tetragonal Np2AsSe (No. 123)
functional: DFT (r2SCAN)
closest Np–As contact distance: 2.96 angstrom
closest Np–Se contact distance: 2.96 angstrom